Simulation summary

one Ru adatom at the triangular-microfaceted B step of the Cu(111) surface by r2SCAN+rVV10 (remark: this method missed its lab check on metal adatoms; one such structure, met by chance) → ΔE_ads relative to the free atom, after incorporation into or rearrangement of the surface -4.804 eV
otherwise bare GaN(10-10), reaction Al(CH3)2* → AlCH3* + CH3* (decomposition of an adsorbed fragment; the group's CH3 moves to a surface Ga atom that is three or more bonds from its site, and its Al atom bonds to a surface N atom that is two bonds from its site) at two bonded surface atoms (Ga-H and N-Al(CH3)2), 1.32 nm² supercell by r2SCAN+rVV10 → zero-point vibrational contribution to the energy of reaction 0.01 eV
CH3NC(CH3)(O)NCH3/Co(0001) by rev-vdW-DF2 → shortest N–Co bond length between adsorbate and surface 1.96 Å, shortest O–Co bond length between adsorbate and surface 1.87 Å, d_max(C-N) within the adsorbate 1.53 Å, intra-adsorbate C–C bond length 1.52 Å, r(C–O) within the adsorbate 1.36 Å
Si (Fd-3m), Zr on Si's site at the extrinsic stacking fault on (111), charge 0, relative to its site in the bulk by PBEsol on rescaled r2SCAN geometries (VASP) (remark: not checked against measurements; a lower structure may be missing) → E_seg (cubic stacking, 1.2 Å from the fault midplane) -0.569 eV, site energy at 2.0 Å from the fault center (hexagonal stacking) 0.338 eV
a-SiO2 (4.1 OH/nm²), reaction O-H* + HfCp2Cl2 → O-Hf(C5H5)2Cl* + HCl (HfCp2Cl2 = dichlorobis(cyclopentadienyl)hafnium) at a full inhibitor layer of (dimethylamino)trimethylsilane (bound by SiMe3(NMe2) + H* → SiC3H9* + C2H7N; 2.8 per nm²), lateral cell area 1.45 nm², under 10 Pa of gas by transition-state theory on optB88-vdW//r2SCAN+rVV10 (remark: not checked against measurements; a higher saddle may lie on the way; one patch of a glass that a learned potential made; the slab has a lower form; with estimated vibrations) → lg(r_net / s⁻¹) per site, competing pathways excluded, T = 150 °C -31.3, lg(r_net / s⁻¹) per site, competing pathways excluded, T = 250 °C -25.9, lg(r_net / s⁻¹) per site, competing pathways excluded, T = 350 °C -22.3
180° ferroelectric domain wall lying in the (11-20) plane of wurtzite AlN, armchair IDB, +1% biaxial strain in the c-plane by r2SCAN meta-GGA (remark: not checked against measurements) → areal energy density of the domain wall 270.6 mJ/m², ΔE‡ for a one-step displacement of the whole domain wall, per wall area 276.3 mJ/m², domain-to-domain polarization change, ΔP 260.1 μC/cm²
gas-phase reaction e + SnCl4(OH2) → H2O⁺ + SnCl4 + 2e by PBE0-D3(BJ)//ωB97X-D3(BJ) (remark: not checked against measurements) → thermochemical threshold E_th(0 K) 12.66 eV
amorphous 5:1:6 indium-gallium-zinc oxide, O atom (bonded to 2 In and 2 Zn; 2.78 Å from the defect) at interstitial H (charge +1; as a hydroxyl; nearest metals Zn at 2.4 Å, Zn at 2.5 Å, In at 2.5 Å, Zn at 2.5 Å and Ga at 2.6 Å) by HSE06 on r2SCAN geometries (remark: such values missed their lab check; a learned potential made the glass) → ¹⁷O quadrupole coupling C_Q (eQV_zz/h) -1.13 MHz
gas-phase reaction AuMe3(OH2) → AuMe3 + H2O by a collision-limit estimate on r2SCAN-D4//PBE0-D3(BJ) (remark: not checked against measurements) → log10 of the upper limit to the high-pressure-limit rate constant (s⁻¹) at 200 °C 9.9, log10 of the upper limit to the high-pressure-limit rate constant (s⁻¹) at 300 °C 11.1, log10 of the upper limit to the high-pressure-limit rate constant (s⁻¹) at 400 °C 11.9
3C-SiC (F-43m, cubic), strontium substituting for carbon (SrC), defect charge +4, concentration 1e20 cm⁻³, carrier-phonon scattering not included by HSE06 (partly with r2SCAN force constants) + T-matrix and Boltzmann transport (remark: the same calculation in r2SCAN missed its lab check on dopants that give free carriers; the defect's scattering is probably a little low; from a small supercell, whose images affect the defect strongly; rough, as an atom is too loosely held to be harmonic) → mean phonon-defect scattering rate τ⁻¹ at 2 THz from the force-constant perturbation V_K alone 7.7 ns⁻¹, mean phonon-defect scattering rate τ⁻¹ at 3 THz from the force-constant perturbation V_K alone 63 ns⁻¹, mean phonon-defect scattering rate τ⁻¹ at 4 THz from the force-constant perturbation V_K alone 15 ns⁻¹, mean phonon-defect scattering rate τ⁻¹ at 6 THz from the force-constant perturbation V_K alone 43 ns⁻¹, mean phonon-defect scattering rate τ⁻¹ at 8 THz from the force-constant perturbation V_K alone 190 ns⁻¹, mean phonon-defect scattering rate τ⁻¹ at 12 THz from the force-constant perturbation V_K alone 200 ns⁻¹
N(CH3)3* → CH3N(CH2)CH3* + H* on Pt(111) by rev-vdW-DF2 (remark: not checked against measurements) → ΔE_rxn (species adsorbed separately) -0.17 eV
non-crystalline Ga-Zn oxide of metal composition Ga:Zn = 1:1, O atom (bonded to 3 Ga at 1.84 to 1.96 Å), melt-quench model no. 2, without defects by r2SCAN with semicore states (remark: such values missed their lab check; a learned potential made the glass) → ¹⁷O quadrupole coupling C_Q (eQV_zz/h) 3.89 MHz
hydroxyl-covered monoclinic HfO2(001) with a bridging OH density of 7.6 × 10¹⁴ cm⁻², Sn atom (in C6H18N3Sn; bonded to 3 N, and to 3 O of the surface) of the adsorbed product of the step O-H* + Sn(NMe2)4 → O-Sn(NMe2)3* + HNMe2, adsorbate coverage of 0.95 per nm² by r2SCAN ΔSCF on r2SCAN+rVV10 geometries (remark: its lab check passed, but had no case like this; its calibration, in a metal, may not carry over; the product may have lower forms) → Sn 3d5/2 core-electron binding energy (CEBE) from the adsorbate-free substrate's vacuum level on a scale anchored to one measured line 491.09 eV
single Cu adatom on bare hexagonal La2O3(0001), before reaction with the surface by r2SCAN+rVV10 (remark: this method missed its lab check) → energy required to remove the adatom from the surface to vacuum as a free atom 1.40 eV
an N dangling bond (backed by three Ga) near the interface of Al2O3 on Al0.25Ga0.75N(0001), 1.0 Å into the Al0.25Ga0.75N from interface 2, the N face, (000-1), of Al0.25Ga0.75N against Al2O3, total charge 0, reaction: N• + H2 → N-H + H by RPBE (remark: one path at one site in one model; the start was held apart, and is no minimum; not checked against measurements) → reaction energy ΔE_r (E_FS − E_IS) -0.57 eV
amorphous 2:1:1 indium-gallium-zinc oxide, O atom (bonded to 1 In and 2 Ga; 3.43 Å from the defect) at an O vacancy (charge +2; the missing O was bonded to 2 In and 1 Ga; nearest metals In at 2.2 Å, Ga at 2.9 Å, Zn at 3.2 Å, In at 3.4 Å and Ga at 3.8 Å) by LAK on r2SCAN geometries (remark: such values missed their lab check; a learned potential made the glass) → ¹⁷O quadrupole coupling C_Q (eQV_zz/h) 4.97 MHz
dissociation of adsorbed SiHF3 into adsorbed SiHF2 and F on Si/Ti-terminated C54 TiSi2(131) (a < b < c setting) by r2SCAN+rVV10//rev-vdW-DF2 (remark: not checked against measurements) → ΔE_rxn (species adsorbed separately) -0.83 eV
gaseous ZrCpMe2, name: (cyclopentadienyl)dimethylzirconium by B2GP-PLYP-D3(BJ)//ωB97X-D3(BJ) (remark: not checked against measurements; a ground state's spin is unsure) → electron affinity E(optimized neutral) − E(optimized anion) 0.39 eV, vertical electron detachment energy of the anion 0.45 eV
TiOsGe (Ima2, orthorhombic), r2SCAN-relaxed structure, c < a < b by r2SCAN meta-GGA → average carrier speed at the Fermi level 2.66 ×10⁵ m/s
a vacancy of O at the 180° domain wall on (010) in polar orthorhombic (Pca21) Hf0.5Zr0.5O2, with the tetragonal pattern kept and the polar layers in register, cations ordered in planes that alternate along c, charge +1, defect at (0.25, 0.75, 0.25) of the non-polar parent's cell, 3-fold O site, one defect per 53 Å² of wall, wall moving with oxygen staying in its cation tetrahedron by LDA on r2SCAN+rVV10 geometries (remark: not checked against measurements) → clean-wall barrier for an equal wall area 0.079 eV
H3PO4-mediated Si–O bond scission in the SiO2 model cluster Si(OSiH3)2(OH)-OSiH3 in water, 1 M etchant, 3 more waters treated explicitly, associative channel by r2SCAN-D4/SMD//B3LYP-D4 (remark: this method missed its lab check; in ωB97M-V/SMD it lies below a neighboring minimum, so is no barrier from that side) → Gibbs free energy of the first transition state (Si-O bond formation and 2 H transfers) relative to the separated reactants at 25 °C 64.6 kJ mol⁻¹
interstitial H2 in amorphous In-Ga-O (In:Ga = 1:1), averaged over void-adjacent sites by HSE06 hybrid DFT (remark: a learned potential made the glass; not checked against measurements) → smallest single-jump activation barrier for converting H2 into one metal-coordinated H and one OH (q = 0) 0.53 eV, minimum energy barrier for one H2 hop to another site at charge 0 0.93 eV
isolated system of one neutral titanium atom and one neutral rhenium atom, lowest-energy state found, with respect to the isolated atoms by scalar-relativistic PBE0 (remark: not checked against measurements; lacks spin-orbit coupling, which matters here) → V(r = 1 Å) 125.5 eV, V(r = 1.1 Å) 73.38 eV, V(r = 1.2 Å) 41.73 eV, V(r = 1.3 Å) 22.38 eV, V(r = 1.4 Å) 10.82 eV, V(r = 1.5 Å) 4.247 eV
F at the Σ9 (221)[1-10] symmetric tilt grain boundary in fcc Rh, substituting for Rh 1.5 Å from the boundary plane, one solute atom per 0.87 nm² by r2SCAN meta-GGA (remark: this method missed its lab check) → solute segregation energy, referenced to a substitutional site in bulk Rh (negative values favour segregation) -0.80 eV
surface-bound SiO on aluminum-terminated RuAl(100) by r2SCAN+rVV10//rev-vdW-DF2 (remark: the same calculation in rev-vdW-DF2 missed its lab check on binding energies) → Gibbs adsorption energy within the harmonic approximation at 200 °C and 10 Pa -1.43 eV, Gibbs adsorption energy within the harmonic approximation at 300 °C and 10 Pa -1.18 eV, Gibbs adsorption energy within the harmonic approximation at 400 °C and 10 Pa -0.93 eV
amorphous InGaZnO4 quenched at 3 K/ps, Ga atom (bonded to 4 O; 2.72 Å from the defect) at interstitial H (charge -1; as a hydroxyl; nearest metals Ga at 2.4 Å, In at 2.6 Å, Ga at 2.7 Å, Ga at 2.9 Å and Zn at 3.1 Å) by r2SCAN meta-GGA (remark: not checked against measurements; a learned potential made the glass; metals trap two of the electrons, and in HSE06 such forms are almost never as stable as charge +1; without the cell's charged background, about 0.2 eV higher per unit of positive charge; with the core hole its sign may differ) → initial-state contribution to the Ga 1s binding energy shift from the average over Ga atoms in the defect-free film -0.09 eV, change in the atom's initial-state Ga 1s binding energy on introducing the defect -0.36 eV
the reaction CH3CH2C(O)CHCHCHC* + O* → CH3CH2C(O)CHCCHC* + OH* on Ru(0001) by harmonic transition-state theory on RPBE//rev-vdW-DF2 → lg(k_f/s⁻¹) at 200 °C, site-normalised, unit coverages -3.8, lg(k_f/s⁻¹) at 300 °C, site-normalised, unit coverages -0.8, lg(k_f/s⁻¹) at 400 °C, site-normalised, unit coverages 1.2, log10(k_rev/s⁻¹) at 300 °C, per site at unit coverages 3.0
W (110), bare, reaction Hf(NMe2)4 → C8H23HfN4* + H* (by C-H scission; Hf(NMe2)4 = tetrakis(dimethylamido)hafnium) at a full inhibitor layer of diethyl sulfide (bound by Et2S → C2H5S* + C2H5*; 2.7 per nm²), less one molecule per cell,, lateral cell area 1.48 nm², under 10 Pa of gas by transition-state theory on rev-vdW-DF2//r2SCAN+rVV10 (remark: not checked against measurements; an unconfirmed saddle; the inhibitors move aside, over an unknown barrier; with estimated vibrations) → Arrhenius activation energy referenced to the adsorbed state at 250 °C 0.36 eV, log10 of the forward rate constant from the adsorbed state (s⁻¹) at 250 °C 5.1, log10 k_r (reverse reaction, k_r in s⁻¹) at 250 °C 5.9, log10 of the reaction probability per surface collision at 250 °C -7.4
an extra Ru atom in organosilicate glass (SiCOH) with one methyl group to each Si, Fermi level at mid-gap by HSE06 on r2SCAN geometries (remark: not checked against measurements; the glass is a bond-switching model; a higher charge may be more stable) → most stable charge state 0.00 e
B4 ZnO, cadmium substituting for zinc (CdZn), charge state q = 0 by r2SCAN meta-GGA → on-site force constant of Cd along the softest direction 10.7 eV/Å², Cd self-force constant in the principal direction of intermediate stiffness 11.7 eV/Å², largest eigenvalue of the on-site force-constant matrix of Cd 11.7 eV/Å²
H-covered diamond(111), reaction CH3(g) + H* → CH4(g) (abstraction by a radical) at a surface C atom, 0.88 nm² supercell by transition-state theory on HSE06-D3(BJ)//r2SCAN+rVV10 (remark: r2SCAN+rVV10 missed its lab check on barriers) → log10 of the number of barrier crossings per second per free site from the gas at 1 Torr, 700 °C 2.5, log10 of the number of barrier crossings per second per free site from the gas at 1 Torr, 900 °C 2.8, log10 of the number of barrier crossings per second per free site from the gas at 1 Torr, 1100 °C 3.0
NiAsSe (P213, cubic), DFT-r2SCAN optimised crystal structure by r2SCAN meta-GGA → ρ₀λ figure of merit in the constant-mean-free-path approximation 16.3 ×10⁻¹⁶ Ω m²